Calculated properties

Crystal  Space group  System  Theory  Remark  Result
CaHfPb2O6  F-43m  -  hybrid DFT (HSE06)  -  computed minimum vertical band gap 4.282 eV; median of the energy distribution of optical transitions 8.314 eV
Pt2Ni3TiAl6  Amm2  +2.25% uniaxial strain along [100], other dimensions held  DFT (PBEsol)  doubtful: the average over energy may be far from the value at the Fermi level itself, and can even change the other way  electronic density of states near the Fermi level (within about 0.4 eV) 0.479 states/eV per atom